Compound, Space group, Case, Method, Minimum optical phonon frequency ω_min at the Γ point (imaginary modes negative) [cm-1]
monoclinic HgPtCl6, "C2/m, #12", +3% uniaxial strain parallel to [001], rVV10, 45.01